Computed values

RPBE on r²SCAN+rVV10 geometries run on one Sc atom on free-standing monolayer h-BN with a single B vacancy (remark: the same calculation in r2SCAN+rVV10 missed its lab check) finished: E_sheet + E_free atom − E_sheet+atom at the most stable site = 11.04 eV, transition-state energy relative to the isolated atom, for passage through the sheet = -8.96 eV, energy of the most strongly bound site measured from the adatom state on the pristine sheet = -11.11 eV, energy change from an adatom on the pristine sheet to the transition state for crossing the sheet = -9.03 eV
RPBE//rev-vdW-DF2 run on OH adsorbed on Al/Co-terminated CoAl(110), 0.91 nm² cell (remark: not checked against measurements) finished: E_f per adsorbate at 1.1 nm⁻² (average, referenced to H2O(g) and H2(g)) = -0.30 eV, E_f per adsorbate at 4.4 nm⁻² (average, referenced to H2O(g) and H2(g)) = -0.43 eV
r2SCAN run on Cu vacancy on Al-terminated D513 Cu2Al3(0001), top atoms shifted to the lowest form found in the cut's own cell (remark: not checked against measurements; its lowest form is Al vacancy plus Al on Cu's site; a lower path may exist; this form of the face wouldn't be stable in equilibrium) finished: imaginary-mode frequency magnitude νi at the TS = 1.4 THz
r²SCAN-D4/SMD//B3LYP-D4 run on wet-etch step in which aqueous F⁻ breaks the B-N bond of the SiBN cluster model B(OH)2-NHSiH3, 3 further explicit waters, etchant at 1 mol/L, associative path (remark: this method missed its lab check; in ωB97M-V/SMD it lies below a neighboring minimum, so is no barrier from that side) finished: ΔG of TS2 vs. separated reactants (H transfer, 25 °C) = 51.7 kJ mol⁻¹
PBEsol run on supported Ni_3 cluster on a single layer of WSe2, lowest form found, unreacted with the surface (remark: the same calculation in r2SCAN+rVV10 missed its lab check; rests on an intact structure that is metastable against reacting with the surface; a cluster changed between flat and heaped in this method; the flat form isn't level) finished: average adatom–adatom binding energy per atom of the cluster, isolated-adatom reference (positive = attractive) = 0.09 eV, formation energy per atom with respect to bulk metal = 1.98 eV, average binding energy per atom of the supported cluster, free-atom reference (positive = bound) = 3.48 eV
ωB97M-V//r²SCAN+rVV10 run on AlEt3 adsorbed on 4H-SiC(0001), with one H on each top Si atom, coverage 1.02 per nm², intact (remark: not checked against measurements; counts from the monomer, though the vapour can be largely dimers) finished: ΔE_ads (negative means binding) = -0.72 eV
DLPNO-CCSD(T)/CBS//B3LYP-D4 plus ωB97M-V/SMD solvation run on Si–O bond scission in Si(OSiH3)2(CH3)–OSiH3 (low-k SiCOH cluster model) by HF together with H3O⁺ in water, 3 further explicit waters, etchant at 1 mol/L, its parts already together, direct path with no adduct (remark: this method missed its lab check) finished: Δ‡G at 25 °C (greatest increase from the reactants or any preceding local minimum) = 91.7 kJ mol⁻¹, log10 of the Eyring rate constant per bond (s⁻¹) at 25 °C and 1 M preassociated etchant = -3.3
ωB97M-V//ωB97X-D3(BJ) run on the gas-phase ion-pair formation e⁻ + C6H6 → Ph⁺ + H⁻ + e⁻, parent molecule: benzene (remark: not checked against measurements) finished: thermodynamic energy threshold E_thr at 0 K = 12.14 eV
r²SCAN+rVV10 run on NaCl-type GaN with zinc substituting for 6.25% of the cations and charge-balancing vacancies at 2.08% of the nitrogen positions, stress-free, one quasi-random Ga45Zn3N47 cell finished: average Bader charge of Ga = 1.74 e, average Bader charge of Zn = 1.21 e, average Bader charge of N = -1.75 e
HISS run on cubic BAs, Co_B, net spin 2 μB at charge 0 and 3 μB at charge -1 (remark: this method missed its lab check) finished: acceptor ionization energy (0/−) = 0.35 eV, trap depth Ec − Et (0/−) = 1.80 eV
HSE06 on r²SCAN geometries run on amorphous In-Zn mixed oxide with a molar In-to-Zn ratio of 5:1, In atom (neighbours O at 2.09, 2.11, 2.15, 2.15 and 2.31 Å; nearest metal In at 3.09 Å; 2.41 Å from the defect) at an O vacancy (charge +1; the missing O was bonded to 3 In; nearest metals In at 2.3 Å, In at 2.4 Å, In at 2.8 Å, In at 3.0 Å and In at 3.2 Å) (remark: not checked against measurements; a learned potential made the glass; it may ionize in a larger cell; this method's Ga and In couplings were 30 to 70% too small in two measured radicals; the isotropic part lacks core polarization; this form is never the stable one in HSE06) finished: isotropic hyperfine parameter a for In-115 = 253 MHz, smallest-magnitude principal value of the ¹¹⁵In hyperfine tensor = 241 MHz, middle eigenvalue of the In-115 hyperfine matrix (ordered by magnitude) = 243 MHz, largest-magnitude principal value of the ¹¹⁵In hyperfine tensor = 274 MHz
r²SCAN+rVV10 run on AlN (wurtzite), Mg content 12.5% and Si content 12.5% of cation sites, stress-free, one quasi-random Al36Mg6Si6N48 cell finished: mean in-plane Born effective charge of N (plane normal to c) = -2.52 e, mean Born effective charge of nitrogen parallel to the c axis = -2.67 e
B3LYP-D4/C-PCM run on acidic hydrolysis of Si(NHSiH3)(OSiH3)(OH)-NHSiH3 (a SiON cluster model) at the Si-N bond by H3O⁺ in aqueous solution, 3 further explicit waters, etchant at 1 mol/L, associative path (remark: this method missed its lab check; ωB97M-V's Si-N barriers are far below those from measured etch rates) finished: ΔG at 25 °C from the lower to the upper of the two points defining the ωB97M-V barrier = 61.4 kJ mol⁻¹
r2SCAN run on hexagonal Al1 N1 (space group P63mc), Ti_Al at the PSF on the (11-20) plane, with a shift of 1/2[1-101], charge +1 (remark: not checked against measurements) finished: ΔE_seg (site adjacent to the fault plane, nearest position, negative = segregation favored) = -0.074 eV
PBEsol run on cubic Ge (space group Fd-3m), in shear on (001) along [110], other stresses relaxed (remark: not checked against measurements) finished: engineering shear strain at peak shear stress = 24.5 %
r²SCAN+rVV10 run on clean Si(001)-(2×1) with its surface layer replaced by As, neutral As atom on Si's site, 2.36 nm² cell finished: mean length of the As atom's bonds to the host (in the ninth atomic layer) = 2.43 Å
r2SCAN run on amorphous In-Ga-Zn oxide (In:Ga:Zn = 4:2:3), Zn atom (neighbours O at 1.90, 1.98 and 2.03 Å; H at 1.82 Å; nearest metal Zn at 3.02 Å; 1.82 Å from the defect) at an O vacancy holding one H (charge +1; as H on metal; the missing O was bonded to 2 In and 2 Zn; nearest metals Zn at 1.8 Å, Zn at 1.9 Å, In at 2.0 Å, In at 2.6 Å and In at 3.7 Å) (remark: not checked against measurements; a learned potential made the glass; without the cell's charged background, about 0.2 eV higher per unit of positive charge; with the core hole its sign may differ) finished: initial-state Zn 1s binding energy relative to the average for zinc in the defect-free film = 0.59 eV, initial-state Zn 1s core-level binding energy shift relative to the same atom in the defect-free structure = 0.65 eV
r²SCAN+rVV10 run on α-cristobalite SiO2(101) with 4.9 single silanols per nm², Cl atom (bonded to Al; accepting 2 H bonds from O) of intact adsorbed AlMe2Cl, coverage 0.61 per nm² finished: Cl–Al bond length = 2.22 angstrom, shortest H···acceptor distance among hydrogen bonds accepted from O = 2.26 angstrom, height above the topmost non-hydrogen atom of the adsorbate-free surface = 1.9 angstrom
r²SCAN+rVV10 run on SiMe2Cl2 adsorbed on Ru(0001), with a full layer of H in fcc hollows, coverage 0.99 per nm², intact finished: surface deformation energy = 0.00 eV, ΔE_def of the adsorbate = 0.00 eV, adsorbate-surface interaction energy relative to the deformed fragments = -0.44 eV, nonlocal correlation contribution to the adsorption energy (dispersion) = -0.36 eV
LDA run on GaN (wurtzite), Zn content 12.5% and Ti content 12.5% of cation sites, stress-free, one quasi-random Ga36Zn6Ti6N48 cell, single domain (remark: not checked against measurements) finished: e33 = 1.06 C m⁻², e31 = -0.49 C m⁻², e15 = -0.26 C m⁻², effective piezoelectric stress coefficient e31,f of a clamped film = -0.85 C m⁻²
B2GP-PLYP-D3(BJ)//ωB97X-D3(BJ) run on gas-phase dissociative electron attachment e⁻ + RhCp(CO) → Rh(CO) + Cp⁻ (remark: not checked against measurements; a ground state's spin is unsure) finished: thermodynamic energy threshold E_thr at 0 K = 1.34 eV
transition-state theory on r²SCAN+rVV10 run on SiN:H (amorphous, H content 20 at.%, model Si44N62H26), reaction Si-H + H2O → Si-OH + H2 of one molecule with one Si-H bond, at one 1.48 Å bond picked as typical, with the attacked Si bonded to H at 1.48, N at 1.73, N at 1.74 and N at 1.81 Å, and the leaving H to 1 Si (remark: not checked against measurements; the glass is a bond-switching model; no tunnelling or back reaction) finished: log10(A/s⁻¹) at 900 °C (ZPE term included in A) = 13.0
r²SCAN-D4//ωB97X-D3(BJ) run on the gas-phase ion-pair formation e⁻ + MoCp(CO)2(NO) → MoCp(CO)2⁺ + NO⁻ + e⁻ (remark: not checked against measurements; a ground state's spin is unsure) finished: thermodynamic energy threshold E_thr at 0 K = 10.50 eV
r²SCAN + transition-state theory with r²SCAN vibrations run on NiSi (space group Pnma), stoichiometric crystal (remark: this method missed its lab check on diffusion in compounds; a lower path may exist) finished: local Arrhenius slope −kB ∂ln D/∂(1/T) at 300 °C for net-transport, non-tracer D of whole formula units along b = 3.35 eV, log10 Db of whole formula units (Db in cm²/s, net transport along b, not tracer) at 100 °C = -44.6, log10 Db of whole formula units (Db in cm²/s, net transport along b, not tracer) at 300 °C = -28.8, log10 Db of whole formula units (Db in cm²/s, net transport along b, not tracer) at 400 °C = -24.4, frequency factor of the diffusion coefficient for net transport of entire formula units in the b direction (not tracer diffusion) = 5 cm²/s, ΔV* of the net-transport diffusivity of whole formula units (not tracer), along b = 0.77 atomic volumes